1. wurtzite AlN in P6_3mc, hexagonal, V_Al-Zr_Al associate, charge 0, spin 1, about Cs symmetry, nucleus: N with 4 Al at 1.88 to 1.90 Å, 2.91 Å from the atom with the most spin, mean of 2 alike: PBEsol on HSE06 geometries ¹⁴N isotropic hyperfine coupling constant 1.40 MHz, ¹⁴N anisotropic hyperfine constant b (A∥ = a + 2b) 1.19 MHz, e²Qq/h (¹⁴N) -0.09 MHz, net unpaired spin inside the atomic Voronoi polyhedron 0.043 electrons